Simulation summary

According to HSE06 hybrid DFT, Co4LuBaO7 (Cc, monoclinic) has a sizes of the largest moments within atomic spheres (Co) of 2.85 μB and a sizes of the largest moments within atomic spheres (O) of 0.23 μB.

At the HSE06 hybrid DFT level, orthoferrite FeTmO3 (remark: 4f moments left out) shows a sizes of the largest moments within atomic spheres (Fe) of 3.98 μB.